Simulation summary

| crystal | space group | functional | remark | formation enthalpy [eV per atom] |
|---|---|---|---|---|
| C5H8Cl8Nb2O5 | #14 | DFT-LDA | doubtful: it includes the strain energy of another functional's geometry | -1.05 |
| Ir2ZnAl | #131 | rVV10 | doubtful: it includes the strain energy of another functional's geometry | -0.55 |
| La3BiSe2 | #164 | PET-OMat-S (machine-learned potential) | - | -1.66 |
| Cd2Hg2SeTe3 | #46 | PET-OMat-S (machine-learned potential) | - | -0.32 |
| U2RhMg8 | #123 | HSE06 hybrid DFT | doubtful: it includes the strain energy of another functional's geometry | 0.03 |
| Rh3Sn4 | #166 | r2SCAN meta-GGA | - | -0.32 |
| YInTa2O8 | #3 | r2SCAN+rVV10 | doubtful: it includes the strain energy of another functional's geometry | -3.16 |
| ScAl2B6 | #191 | r2SCAN meta-GGA | - | -0.34 |